[harmonic transition-state theory on optB88-vdW//rev-vdW-DF2] cleavage of iodine from surface-bound SiBr₃I, with SiBr₃ and I both staying adsorbed, on tetragonal MoSi₂(112) terminated by silicon (remark: the same calculation in rev-vdW-DF2 missed its lab check on barriers): log10(k_rev/s⁻¹) at 300 °C, per site at unit coverages = -1.6, log10 of the fraction of gas-phase collisions with the surface that lead to reaction at 300 °C = 0.0
[r²SCAN] non-crystalline In-Ga oxide of metal composition In:Ga = 1:2, O atom (bonded to 2 In and 1 Ga; 3.06 Å from the defect) at interstitial H (charge -1; as H on metal; nearest metals Ga at 1.5 Å, Ga at 2.2 Å, Ga at 2.8 Å, Ga at 3.1 Å and Ga at 3.7 Å) (remark: not checked against measurements; a learned potential made the glass; usually not the lowest form at this charge; includes a lasting rearrangement of the glass; without the cell's charged background, about 0.2 eV higher per unit of positive charge; with the core hole its sign may differ): O 1s XPS binding energy shift (initial-state approximation) referenced to the mean of all O sites in the defect-free film = -0.77 eV, O 1s BE shift (initial state only, same atom, defective minus pristine) = -0.48 eV
[r²SCAN] amorphous-phase InGaZnO₄, In atom (bonded to 5 O and 1 H; to 6 O without the defect; 1.95 Å from the defect) at an O vacancy holding one H (charge +1; as H on metal; the missing O was bonded to 3 In and 1 Ga; nearest metals In at 1.9 Å, In at 2.1 Å, Ga at 2.4 Å, In at 2.4 Å and Ga at 3.3 Å) (remark: not checked against measurements; a learned potential made the glass; includes a lasting rearrangement of the glass; without the cell's charged background, about 0.2 eV higher per unit of positive charge; with the core hole its sign may differ): In 1s XPS binding energy shift (initial-state approximation) referenced to the mean of all In sites in the defect-free film = 0.07 eV, In 1s BE shift (initial state only, same atom, defective minus pristine) = 0.33 eV
[rev-vdW-DF2] bare TiN(100), ordered monolayer of the thiol C12H10S (R-SH → RS* + ½ H2, R = biphenyl-4-yl), 3.2 molecules per nm², 2 per cell (remark: this kind of calculation missed its lab check): monolayer height, measured from the uncoated surface's highest atom to the molecules' highest atom with H omitted = 7.7 Å
[HISS] monoclinic HfO₂ in P2₁/c, Pd_Hf, spin state with total moment 0 μB for defect charge 0 and 1 μB for defect charge -1 (remark: such values missed their lab check): lattice relaxation energy in charge state 0, starting from the relaxed structure of charge state -1 = 1.31 eV, SHR in charge state 0, from the geometry of charge state -1 = 26, effective phonon energy ħΩ in charge state 0, along the 0/-1 configuration coordinate = 45 meV, lattice relaxation energy in charge state -1, starting from the relaxed structure of charge state 0 = 1.39 eV, SHR in charge state -1, from the geometry of charge state 0 = 30, effective phonon energy ħΩ in charge state -1, along the 0/-1 configuration coordinate = 41 meV
[rev-vdW-DF2] cleavage of chlorine from surface-bound AlH₃Cl, with AlH₃ and Cl both staying adsorbed, on Al₃Ti(110) terminated by aluminum: Al–Cl distance in the transition state, breaking bond = 2.54 Å, magnitude of the imaginary vibrational wavenumber at the saddle point, slab kept rigid = 197 cm⁻¹, q_Bader(ads) at the TS = -1.68 e, ZPVE correction to the forward barrier height = -0.02 eV
[ωB97M-V//ωB97X-D3(BJ)] fragmentation of a free LaO molecule into the La⁻ anion and atomic oxygen upon electron capture (remark: not checked against measurements; an atom's spin-orbit lowering may be too small): thermochemical threshold at 0 K = 7.50 eV
[r²SCAN] w-AlN, Ge_Al, q = -1: atoms-in-molecules (AIM) charge of one nitrogen atom 4.9 Å from the defect's center = -2.41 e
[HSE06+rVV10 on r²SCAN+rVV10 geometries] one Mn atom on free-standing pristine monolayer 1T-HfS2 (remark: the same calculation in r2SCAN+rVV10 missed its lab check; may not be converged): maximum binding energy over all sites, relative to the free atom (positive = bound) = 1.83 eV, transition-state energy relative to the isolated atom, for passage through the sheet = 1.34 eV
[rev-vdW-DF2//r²SCAN+rVV10] pristine Cu(111), reaction RuO4 → RuO3* + O* at a full inhibitor layer of 2,2,6,6-tetramethyl-3,5-heptanedione (enol) (bound by Hthd → C11H19O2* + ½ H2; 1.3 per nm²), surface cell area 1.48 nm² (remark: not checked against measurements; the inhibitors move aside, over an unknown barrier): adsorbed-product state energy with respect to the isolated reactants = -2.42 eV
[rev-vdW-DF2] Ta(CH₃O)₂(NH₃)* on the N-terminated ε-TaN(101̄1) surface: net QTAIM charge on the adsorbate = 0.71 e, adsorbate-induced work function change, one adsorbate per 1.12 nm² = -1.16 eV, largest harmonic frequency of the adsorbed species = 3416 cm⁻¹
[r²SCAN] initially bare Si(100), with buckled dimers (p(2×2)), then modified (added HF: 6.8 per nm²), recoil ejection of SiF3 from the surface, kick along the outward normal to the group SiF3 as a whole, which has 1 Si-Si bond to the surface and whose Si lies 1.17 Å below the highest atom, 1.18 nm² cell at 0 K (remark: on a coarse k-mesh that may miss the band edges): computed VBM–CBM gap of the slab before the recoil kick = 1.91 eV
[r²SCAN+rVV10] HF-adsorbed α-quartz SiO₂(0001) (1.4 molecules/nm², initially bare with Si–O–Si termination), 1.44 nm² supercell (remark: a rebuilt layer, which a real surface needn't reach; from a provisional projection): avg. ICOHP (O–Si back bonds, intact), before modification, surface O binding 1 added H = -8.95 eV, mean ICOHP of the intact O–Si back bonds after modification, for surface O bonded to 1 added H = -9.45 eV
[r²SCAN-D4//ωB97X-D3(BJ)] gas-phase dissociative ionization e⁻ + TiF4(NMe3) → TiF3(NMe3) + F⁺ + 2 e⁻ (remark: not checked against measurements): thermochemical threshold at 0 K = 23.38 eV
[transition-state theory on r²SCAN+rVV10] a-WO₃ with 4.1 OH/nm² (W native oxide model), reaction O-H* + HfCp2Cl2 → O-Hf(C5H5)Cl2* + CpH (HfCp2Cl2 = dichlorobis(cyclopentadienyl)hafnium), supercell area 1.46 nm², p_gas = 10 Pa (remark: this method missed its lab check on sticking probabilities; a lower path may exist; one patch of a glass that a learned potential made; with estimated vibrations): log10(net TOF / s⁻¹) at 150 °C, without competing reactions = -5.5, log10(net TOF / s⁻¹) at 250 °C, without competing reactions = -4.9, log10(net TOF / s⁻¹) at 350 °C, without competing reactions = -4.4, log10(net TOF / s⁻¹) at 450 °C, without competing reactions = -4.1
[ωB97X-D3(BJ)] gaseous ZrCp2Cl⁺, singlet, cation of: chlorobis(cyclopentadienyl)zirconium: Zr Hirshfeld charge = 0.67 e, Hirshfeld charge per Cp ligand = 0.25 e, Cl Hirshfeld charge = -0.17 e
[PBEsol] GaN (wurtzite), Zn content 8.33% and Ti content 8.33% of cation sites, film orientation (0001), 0% biaxial strain, Ga₄₀Zn₄Ti₄N₄₈ simulation cell, one quasi-random structure (remark: not checked against measurements): low-frequency dielectric constant for E ⊥ c, clamped cell = 11.10, static dielectric constant along c at fixed strain = 13.12
[ωB97M-V without VV10//ωB97X-D3(BJ)] gaseous CHFBrI, name: bromofluoroiodomethane: electric dipole moment = 1.10 D
[RPBE//rev-vdW-DF2] dissociation of Mo(HF)NF₄* into MoNF₄* and HF* on Mo/N-terminated β-Mo₂N(001): activation energy from the adsorbed reactant = 0.03 eV
[HSE06 on r²SCAN geometries] InP (F-43m) at 6.25% Be occupancy of the In site (1.2×10²¹ Be atoms per cm³), periodically repeated neutral impurity, at the pure host's r2SCAN+rVV10 lattice constants, SOC not included (remark: not checked against measurements): εv − εF = 0.279 eV, EC − EF = 1.655 eV
[ωB97X-D3(BJ)] gaseous TeH(NCO), name: hydrido(isocyanato)tellurium: zero-point energy EZP = 0.539 eV, ω_min (harmonic) = 66 cm⁻¹, highest normal-mode frequency (harmonic) = 2338 cm⁻¹
[PBEsol] polar o-ZrO₂ with 6.25% of the cations replaced by Sc and 1.56% of the O sites left vacant as compensation, biaxially strained (-2%) (001) film, one Zr₃₀Sc₂O₆₃ special quasi-random supercell, monodomain state, direction 1 the long axis and direction 3 the polar axis, with P measured from fluorite (remark: not checked against measurements; functionals disagree widely): piezoelectric coefficient e33 = -0.70 C/m²
[ωB97X-D3(BJ)] gaseous SnHI3, name: hydridotriiodotin: Sn Hirshfeld charge = 0.33 e, H Hirshfeld charge = -0.05 e, Hirshfeld net atomic charge on each iodine = -0.09 e
[r²SCAN] amorphous In-Ga-Zn-O (In:Ga:Zn = 10:1:1), In atom (with a share of the trapped electrons; neighbours O at 2.10, 2.11, 2.16 and 2.29 Å; nearest metal In at 3.20 Å; 2.28 Å from the defect) at an O vacancy (charge 0; the missing O was bonded to 3 In; nearest metals In at 1.8 Å, In at 2.3 Å, In at 2.3 Å, In at 3.1 Å and In at 3.6 Å) (remark: such values missed their lab check, which had only other elements; a learned potential made the glass; it may ionize in a larger cell): C_Q (e²qQ/h) of ¹¹⁵In = -261 MHz, electric-field-gradient (EFG) asymmetry η = 0.23
[rev-vdW-DF2//r²SCAN+rVV10] bare Pt(111), H2O adsorbed on a full inhibitor layer of (dimethylamino)trimethylsilane (bound by SiMe3(NMe2) → SiC5H14N* + ½ H2; 1.8 per nm²), 1.67 nm² cell (remark: r2SCAN+rVV10 missed its lab check on layers' densities and losses): molecular adsorption energy, E(surface + molecule) − E(surface) − E(molecule) = -0.30 eV
[LDA] polar o-Hf₀.₇₅Zr₀.₂₅O₂ with 12.5% of the cations replaced by La and 3.12% of the O sites left vacant as compensation, fully relaxed Hf₂₁Zr₇La₄O₆₂ supercell, one special quasi-random structure (remark: not checked against measurements): a-axis lattice constant = 5.223 Å, unit-cell edge b = 5.058 Å, unit-cell edge c = 5.101 Å
[HSE06 + Boltzmann transport with a constant mean free path] LaMg₄Cu in P6̄2m, r2SCAN-optimized geometry (remark: the same calculation in r2SCAN missed its lab check; so anisotropic that a polycrystal's value can lie far from the mean): apparent carrier concentration from the magnitude of the mean Hall coefficient at 295 K = 1.53 ×10²² cm⁻³, 295 K Hall mobility per nm of MFP = 2.15 cm²/Vs
[r²SCAN+rVV10] pristine Ru(0001) surface, reaction Cu(acac)2 → Cu(acac)* + acac* (dissociative adsorption), 1.01 nm² supercell (remark: crowded by its periodic images; the saddle covers only a later part of the step; the saddle covers only part of the step): Bader charge on the reacting Cu atom in the transition state = 0.66 e
[PBEsol + spin-orbit coupling + Landauer transport] Cu(111)/Ir(111) interface between fcc Cu and fcc Ir, listed from the bottom up, coherent, strained by up to 3.8%, close-packed rows parallel (remark: the same calculation in r2SCAN missed its lab check; an idealized interface): Sharvin-corrected specific resistance = 0.469 fΩ m², average electron reflection coefficient, incident from the bottom Cu = 23.2 %, mean reflection coefficient for electrons arriving from the top Ir layer = 56.2 %, areal Landauer conductance = 0.8462 ×10¹⁵ S/m²
[HSE06 (partly with r²SCAN force constants) + T-matrix and Boltzmann transport] wurtzite BeO in P6₃mc, Ge_Be, charge q = 0, n_def = 1×10²⁰ cm⁻³ (remark: the same calculation in r2SCAN missed its lab check): 300 K lattice thermal conductivity k⊥c = 123 W/(m·K), κL ∥ c at 300 K = 130 W/(m·K)
[r²SCAN + harmonic transition-state theory] N(Si)2 dangling-bond defect near the Si(001)/Si₄O₅N₂ interface, 3.7 Å into the amorphous Si4O5N2 from interface 2, total charge 0, reaction: N• + H2 → N-H + H (remark: one path at one site in one model; only H's modes are counted; no tunnelling; not checked against measurements): factor by which the reverse reaction is faster with hydrogen than with deuterium at 125 °C = 2.1, factor by which the reverse reaction is faster with hydrogen than with deuterium at 400 °C = 1.8
[r²SCAN with semicore states] non-crystalline Ga-Zn oxide of metal composition Ga:Zn = 1:1, O atom (bonded to 3 Zn at 1.84 to 1.94 Å), melt-quench model no. 1, without defects (remark: such values missed their lab check; a learned potential made the glass): C_Q (e²qQ/h) of ¹⁷O = 4.14 MHz